Simulation summary

SiO2(101) (α-cristobalite, 4.9 F/nm²), etch step (*O)3SiF + H(g) → (*O)2SiF• + *OH (H• breaking the Si-O back bond, from the O side), cell area 1.63 nm² | RPBE//r2SCAN+rVV10 (remark: r2SCAN+rVV10 missed its lab check on barriers; a lower path may exist; semilocal DFT tends to lower or remove radicals' barriers) | E_act (adsorbed reactants → TS): 1.49 eV | barrier height relative to the separated reactants: 1.57 eV | activation energy of the reverse reaction: 0.62 eV | overall activation energy (maximum energy increase from any state to any subsequent state): 1.57 eV
wurtzite AlN, N-N pair (N_i–N_i), charge +1, spin 1/2, about C1 symmetry, nucleus: Al with 4 N at 1.87 to 1.88 Å, 2.76 Å from the atom with the most spin | HSE06 | e²qQ/h of ²⁷Al: 4.95 MHz | asymmetry parameter of the electric-field-gradient (EFG) tensor: 0.72 | spin-up minus spin-down electron count in the atom's Voronoi cell: 0.011 electrons | local s-channel spin population (PAW-sphere projection): 0.003 electrons | PAW-sphere p spin population of the atom: 0.005 electrons | N_d↑ − N_d↓ in the atom's PAW sphere: 0.002 electrons